Q: What does HISS give for Ag8CuIn3 in P3m1, #156?
A: The near-Fermi-level density of states (DOS, window half-width ≈ 0.4 eV) is 0.233 states/eV per atom.

Task: estimate the GGA-PBEsol result for Ba2AuZn3 in Fmmm, #69.
Answer: near-Fermi-level density of states (DOS, window half-width ≈ 0.4 eV) 0.651 states/eV per atom

Task: estimate the r2SCAN-L result for Y4Zn3Ga in R-3m, #166 (remark: doubtful: it includes the strain energy of another functional's geometry).
Answer: formation energy -0.45 eV/atom

Task: estimate the r2SCAN+D3(BJ)-ATM result for Ti_Y in y-yttrium disilicate (1 in 8).
Answer: substitutional energy 3.39 eV

Task: estimate the r²SCAN result for the (110) surface of Fe2PtPd in P4/mmm (3.8 Å film).
Answer: spin polarization near the Fermi level -69.72 % and highest spin magnetic moment among all atomic sites 3.313 μB

Task: estimate the GGA-PBEsol result for neutral V_Mo (site 3 of 3) in NbMo11Al4 in I-42m, #121 (32-atom cell).
Answer: near-Fermi-level density of states (DOS, window half-width ≈ 0.4 eV) 0.552 states/eV per atom

Q: What does WC give for Y3AgZn2 in P4/mmm, #123?
A: The near-Fermi-level density of states (DOS, window half-width ≈ 0.2 eV) is 0.954 states/eV per atom.

Task: estimate the BEEF-vdW result for VMnNiGa in F-43m, #216.
Answer: computed energy band gap 0.00 eV

Q: What does GGA-PBEsol give for Ti2Ni3Cu in P-3m1?
A: The V/N is 12.2 A^3/atom.

Task: estimate the HSEsol result for a (100) slab of NaNpCO5 in Pmn21, #31 (4.9 Å film) (remark: doubtful: it includes the strain energy of another functional's geometry).
Answer: E_surf 0.73 J m⁻²

Q: What does r²SCAN give for MgZr3Ti2 in P4/mmm, #123?
A: The formation energy is 0.03 eV/atom.

Q: What does r²SCAN give for neutral Zn_i in MgLa2Zn3Al4 in P-4m2, #115 (30-atom cell) (remark: doubtful: the result may have an error that comes from the set-up or the analysis)?
A: The maximum host-atom displacement is 1.912 Å.

Task: estimate the GGA-PBEsol result for Ga_Ni in Co2PdNi in P-6m2, #187 (12.5% Ga).
Answer: lattice constant a 2.571 Å, cell length c 16.38 Å, average bond length at the dopant site (12 nearest neighbors) 2.568 Å and change in average atomic volume 0.752 %

Task: estimate the r2SCAN+rVV10 result for a neutral C interstitial in LaPd2GaGe in P4/nmm (30-atom cell).
Answer: near-Fermi-level density of states (DOS, window half-width ≈ 0.4 eV) 0.560 states/eV per atom

Q: What does HSE give for a (110) slab of Ir3PtGa4 in P4/mmm, #123 (8.2 Å film)?
A: The computed energy band gap is 0.00 eV.

Q: What does r2SCAN+D3(BJ) give for Hf5S8Se2 in P3m1?
A: The lattice constant a is 3.653 Å and the cell length c is 29.73 Å.

Q: What does GGA-PBEsol give for neutral V_Pd in Pd2NiTe6 in P-31m, #162 (27-atom cell)?
A: The near-Fermi-level density of states (DOS, window half-width ≈ 0.4 eV) is 0.524 states/eV per atom.

Q: What does LDA give for the (0001) surface of Fe3As in P63/mmc (10.5 Å film)?
A: The vacuum work function is 4.78 eV.

Task: estimate the GGA-PBEsol result for a neutral Sb vacancy (site 2 of 4) in In2AlPSb2 in P3m1 (48-atom cell, from the pure elements) (remark: doubtful).
Answer: E_form 1.65 eV

Q: What does r2SCAN+rVV10 give for neutral V_Ru (next to 6 Rh and 6 Ru) in Ru5Rh7 in P2/m, #10 (24-atom cell, Ru-rich)?
A: The E_form is 2.52 eV.

Q: What does HSE give for SrCaY4S8 in R3m?
A: The computed widest gap in the density of states around EF is 3.494 eV and the computed E_gap (HOMO-LUMO) is 3.494 eV.

Q: What does GGA-PBEsol give for neutral Co_Ge in MnCo2Ge in P4/mmm, #123 (32-atom cell)?
A: The near-Fermi-level density of states (DOS, window half-width ≈ 0.4 eV) is 0.642 states/eV per atom, the spin polarization near the Fermi level is 19.49 %, the net spin magnetisation per cell is 41.71 μB and the highest spin magnetic moment among all atomic sites is 2.938 μB.

Q: What does HSE give for a (10-11) slab of SrOs2O6 in P-31m, #162 (6.8 Å film)?
A: The computed direct band gap is 0.673 eV.

Task: estimate the TM result for ZnPb3Si2 in Pn-3m, #224.
Answer: V/N 25.7 A^3/atom